{"compound": "ordered MoS0.5Se1.5", "space_group": "Cm", "system": "nanosheet, 1 monolayer", "method": "PBE+D3(BJ)", "me* [m_0]": 0.62}